First-principles data

With ωB97X-D3(BJ), we obtain for gaseous Te(OiPr)2 (name: diisopropoxotellurium) a centre-to-ligand Te–O distance of 1.936 Å and a θ(O–Te–O) of 101 degrees.